Q: What does r2SCAN+rVV10 give for Al2MnTe4 (I-42m)?
A: The V/N is 31.2 Å³/atom.

Q: What does r²SCAN give for Co3Fe2Ge (P-3m1)?
A: The V/N is 11.6 Å³/atom.